compound  space group  case  theory  result
AgPdAl2  Fm-3m  -  DFT (r2SCAN)  volume 15.0 Å³/atom
LaHf2Ni  P4/mmm  -  BEEF-vdW  energy of formation -0.03 eV/atom
CoAuSn  I4/mmm  -  DFT (r2SCAN)  density 12.18 g/cm³; mean distance to the nearest neighbour 2.655 Å; lattice constant a 4.052 Å; lattice constant c 12.44 Å; mean distance from the Co site to its 12 nearest neighbours 2.728 Å
GeSi7  Cm  -0.8% biaxial strain in the (001) plane  DFT (r2SCAN)  lowest optical phonon at the zone centre (negative if imaginary) 99.50 cm⁻¹